| Crystal | System | Theory | Remark | ΔG°(25 °C) [kJ/mol] |
|---|---|---|---|---|
| the aqueous conversion of [Ta(HPO4)(OH)4(H2O)]⁻ (octahedral, singlet, ligand bound by 1 phosphoryl O, protonated at phosphoryl O) to [Ta(HPO4)(OH)4]⁻ (octahedral, singlet, ligand bound by 2 phosphoryl O, protonated at phosphoryl O) | balanced by liquid water; ligand, in any protonation state: phosphate | r²SCAN-D4/SMD//B3LYP-D4 with no outer waters | not checked against measurements | 5.0 |
| aqueous conversion of [VO(H3SiO4)(OH)(H2O)3]⁺ (distorted octahedral, singlet, ligand bound by 1 O, protonated at O ×3) to [VO(H3SiO4)(OH)(H2O)2]⁺ (square pyramidal, singlet, ligand bound by 1 O, protonated at O ×3) | balanced by liquid water; ligand, in any protonation state: silicate | ωB97M-V/SMD//B3LYP-D4 with no outer waters | not checked against measurements | 13.4 |